Computed values

We ran r2SCAN+U on double perovskite FeCa2SbO6 and found that its m_h* (2° from c*) is 0.88 mₑ, its m_h* (∥ b) is 1.9 mₑ and its m_h at 2° to [100] is 2.0 mₑ.

We ran r2SCAN+rVV10 on RhAc2Br [R-3m] and found that its Br 4p PDOS per atom integrated over occupied states is 5.3 and its occupied Br 4p band centre relative to E_F is -5.72 eV.

When AlPtTa6 [Pm-3] is calculated with r²SCAN (remark: metallic, and in good metals electrons carry most of the heat), the ratio of bulk modulus to shear modulus is 2.03, the longitudinal acoustic velocity is 4.77 km/s, the shear wave velocity is 2.60 km/s, the average sound velocity is 2.90 km/s, the T_Debye is 334 K and the theoretical minimum κ_L is 0.83 W/m·K.

When Ir3Pt [P4/mmm] is calculated with r²SCAN (remark: metallic, and in good metals electrons carry most of the heat), the Wiedemann–Franz electronic thermal conductivity at 300 K is 90 W/m·K, the ratio of bulk modulus to shear modulus is 1.92, the longitudinal acoustic velocity is 5.15 km/s, the shear wave velocity is 2.85 km/s, the average sound velocity is 3.18 km/s, the T_Debye is 388 K and the theoretical minimum κ_L is 1.0 W/m·K.